Calculated properties

Task: estimate the PBEsol result for rock-salt LaO.
Answer: logarithmic mean energy of the phonons that couple 20.6 meV, London penetration depth without defects 37 nm, coherence length without defects 234 nm, spread of the superconducting gap over the Fermi surface 21 % and product of λ and the phonons' mean square energy 363 meV²

Q: What does r²SCAN give for Al1 Ta3 Zr2 [R-3c]?
A: The logarithmic mean energy of the phonons that couple is 10.2 meV, the London penetration depth without defects in r2SCAN is 97 nm, the coherence length without defects in r2SCAN is 31 nm, the spread of the superconducting gap over the Fermi surface in r2SCAN is 61 % and the product of λ and the phonons' mean square energy in r2SCAN is 152 meV².

Task: estimate the PBEsol result for LaY [Fd-3m].
Answer: logarithmic mean energy of the phonons that couple 8.8 meV, London penetration depth without defects 90 nm, coherence length without defects 27 nm, spread of the superconducting gap over the Fermi surface 34 % and product of λ and the phonons' mean square energy 97 meV²

Q: What does PBEsol give for RuPtIn2Sn2 [R-3m]?
A: The logarithmic mean energy of the phonons that couple is 10.4 meV, the London penetration depth without defects is 44 nm, the coherence length without defects is 253 nm, the spread of the superconducting gap over the Fermi surface is 59 % and the product of λ and the phonons' mean square energy is 109 meV².